First-principles data

trigonal Ag3In2(10-10) in P-3m1, No. 164 was studied in r2SCAN, where its surface energy per unit area equals 0.78 J/m².
monoclinic Sc5HfC4(401) in C2/m, No. 12 was studied in r2SCAN, where its surface energy per unit area equals 1.53 J/m².
monoclinic Cu2HgSnSe2S2(111) in C2, No. 5 was studied in r2SCAN, where its surface energy per unit area equals 0.40 J/m².
triclinic Na6MgZr3Si2O8(PO4)4(01-1) in P1, No. 1 was studied in r2SCAN+rVV10, where its surface energy per unit area equals 0.99 J/m².
Within r2SCAN, chalcopyrite Ga0.5Al0.5P(103) is found to have a surface energy per unit area of 1.25 J/m².
Within r2SCAN, the (210) surface plane of orthorhombic FeB2 (iron diboride) in Pnma, No. 62 (no spin) is found to have a surface energy per unit area of 2.77 J/m².
Within r2SCAN, rhombohedral Ta5Mo4Fe(11-20) in R-3m, No. 166 is found to have a surface energy per unit area of 2.84 J/m².
tetragonal Ca2Pt7InP3(001) in I-4m2, No. 119 was studied in r2SCAN, where its surface energy per unit area equals 1.33 J/m².
Within r2SCAN, orthorhombic Cu5Al6(123) in Immm, No. 71 is found to have a surface energy per unit area of 0.99 J/m².
Within r2SCAN, orthorhombic V20RuSi4C7(112) in Cmm2, No. 35 is found to have a surface energy per unit area of 2.64 J/m².
Within r2SCAN+rVV10, the (11-1) surface plane of monoclinic LaNb(PO4)2(SO4) in Cc, No. 9 (remark: may be polar) is found to have a surface energy per unit area of 0.78 J/m².
monoclinic Ho2MgTiO6(111) in P21/c, No. 14 was studied in r2SCAN, where its surface energy per unit area equals 1.41 J/m².
Within r2SCAN, the (20-23) surface of HfZrAu2Ga2 in P-6m2 is found to have a surface energy per unit area of 1.76 J/m².
Within r2SCAN+rVV10, orthorhombic In5SnSb3Te(150) in C2221, No. 20 is found to have a surface energy per unit area of 0.53 J/m².
Within r2SCAN+rVV10, rhombohedral Sb3S2(10-14) in R-3m, No. 166 is found to have a surface energy per unit area of 0.24 J/m².
Within r2SCAN, orthorhombic BaHoAgTe3(010) in Cmcm, No. 63 is found to have a surface energy per unit area of 0.47 J/m².